Compound  Space group  System  Functional  Density of states within about 0.4 eV of the Fermi level [states/eV per atom]
HfZr4NbN6  P3m1  C substituting for N (site 5 of 6), 1 in 18  OFR2  0.331